First-principles data

r2SCAN run on TaNbCN [Pmm2] (remark: doubtful: it includes the strain energy of another functional's geometry) finished: relative energy vs. the Cm ordering with 75% heteroatomic pairs = -3.333 meV/atom